DFT results

freestanding (112)-oriented tetragonal HfO₂ (P42/nmc) thin film with a thickness of 8 cation layers, indexed on a 3.6 × 3.6 × 5.2 Å cell, at -1.5% biaxial strain, bare / one-shot HSE06 on r²SCAN+rVV10 orbitals and geometries (remark: not checked against measurements) / ΔE_bulk of the parent crystal at the same strain vs. the strain-free m-phase (P21/c): 171.3 meV per cation
a free-standing (111) film of 5 cation layers cut from cubic (Fm-3m) ZrO2, at -3% biaxial strain, bare, held to its symmetry / LDA on r²SCAN+rVV10 geometries (remark: not checked against measurements) / ΔE_bulk of the parent crystal at the same strain vs. the strain-free m-phase (P21/c): 116.8 meV per cation